A substitutional Ag impurity at the Pt site (next to 8 Cu and 4 Pt) in Cu$_{6}$PdPt$_{5}$ in P2/m, no. 10 (1 in 10) was studied in DFT-LDA (remark: doubtful: it includes the strain energy of another functional's geometry), where its energy of substitution equals 0.22 eV.